First-principles data

GaSiSe (R-3m); r2SCAN+rVV10; energy to create one selenium vacancy on a crystal facet: 3.51 eV
Bi2In2Se5 (P3m1), element: Se; r2SCAN+rVV10; energy to create one selenium vacancy on a crystal facet: 1.05 eV
Ge2Se3 (P21/c), element: Se; r2SCAN+rVV10; energy to create one selenium vacancy on a crystal facet: 1.52 eV
1T-HfSe2 (P-3m1); r2SCAN+D4; energy to create one selenium vacancy on a crystal facet: 4.00 eV
YSbSe3 (P21/m); r2SCAN+D4; energy to create one selenium vacancy on a crystal facet: 2.40 eV
ordered Mg0.25Cd0.75Se (P-43m), element: Se; r2SCAN+rVV10; energy to create one selenium vacancy on a crystal facet: 2.34 eV
3R-GaSe, element: Se; r2SCAN+rVV10; energy to create one selenium vacancy on a crystal facet: 3.30 eV
AlGeSe3 (P-31m); r2SCAN+D4; energy to create one selenium vacancy on a crystal facet: 1.16 eV